We ran rev-vdW-DF2 with HSE06 band edges on As in an interstitial position in trigonal FOY (chemical potentials referenced to the elemental phases) (remark: a lower state may be missing; not checked against measurements) and found that its midgap formation energy is 6.36 eV and its most stable charge state with the Fermi level at midgap is 1 e.

We ran DFT-HSE06 on As in an interstitial position in O3W in P21/c, No. 14 (chemical potentials referenced to the elemental phases) (remark: a lower state may be missing; not checked against measurements) and found that its midgap formation energy is -2.66 eV, its most stable charge state with the Fermi level at midgap is 3 e and its formation energy at the VBM for charge state +3 is -7.33 eV.